Q: What does PBEsol give for zinc titanium nitride in I-42d, No. 122?
A: The harmonic average of the effective mass of holes over crystal directions is 0.928 m₀, the shear modulus (VRH average) is 58.11 GPa, the Hill Young's modulus EH is 156.6 GPa, the elastic stiffness constant C11 is 218.6 GPa and the elastic stiffness constant C12 is 139.8 GPa.